First-principles data

Mg2SiGeO6 in C2/m (1 + 1 superlattice) was studied in DFT-PBEsol, where its volume per atom equals 8.7 A^3/atom.